At the PBEsol level, a sheet of NbWS3Se (remark: doubtful) shows an electron work function of 5.86 eV.
According to PBEsol, orthorhombic W2Co5Mo [Cmmm, no. 65] has a Co–neighbour distance averaged over the 8 closest atoms of 2.551 angstrom.
At the PBE level, rhombohedral K2ClBr [R-3m, no. 166] shows a computed direct band gap of 4.460 eV.
According to LDA, the rhombohedral AlGaO3 (0001) surface [R-3, no. 148] (slab thickness = 17.7 Å) has an ionisation energy of 7.03 eV.
At the PBEsol level, the tetragonal CaSc2CO2 (100) surface [I4/mmm, no. 139] (slab thickness = 3.9 Å) shows an ionisation energy of 2.40 eV.
At the SCAN level, monoclinic Al5InN6 [C2/m, no. 12] (remark: doubtful: it includes the strain energy of another functional's geometry) shows an E_f of -1.12 eV/atom.
According to PET-OMAD-S (machine-learned potential), orthorhombic GaAl5As6 [Pmm2, no. 25] has a volume of 22.9 A^3/atom.
At the PBEsol+D3(BJ) level, beta-PbO2 [P42/mnm] shows a computed HOMO-LUMO energy gap ΔE_HL of 0.041 eV.